First-principles data

formula, case, functional, remark, result
α-cristobalite SiO2(101) with an F coverage of 4.9 nm⁻², "ligand transfer F* + Al(CH3)2(OCH3) → OCH3* + AlF(CH3)2, which hands OCH3 to a top Si atom (originally bonded to 3 O and 1 F), 1.63 nm^2 surface supercell", HSE06-D3(BJ)//r2SCAN+rVV10, r2SCAN+rVV10 missed its lab check on barriers; no saddle was found, "activation barrier (from the adsorbed state) 0.85 eV; overall barrier (largest rise from any state to a later one, desorption included) 0.85 eV"
"rearranged form of bare monoclinic HfO2(001), then modified (added HCl: 5.7 per nm²)", "recoil ejection of HfCl from the surface, centre-of-mass kick of 15.44 eV on HfCl along the outward normal, anchored by 5 Hf-O and 1 Hf-Cl bonds, Hf lying 2.21 Å under the highest atom, 1.06 nm² cell, 0 K, one trajectory", r2SCAN molecular dynamics, "may be off, as the trajectory didn't conserve energy well", angle of its flight from the normal (as the HfCl2(OH)2 comes clear) 27 degrees; kinetic energy of its lateral motion (as the HfCl2(OH)2 comes clear) 0.24 eV; kinetic energy of its rotation and vibration (as the HfCl2(OH)2 comes clear) 1.64 eV; kinetic energy of the slab (as the HfCl2(OH)2 comes clear) 4.76 eV; largest displacement in the slab (as the HfCl2(OH)2 comes clear) 2.82 Å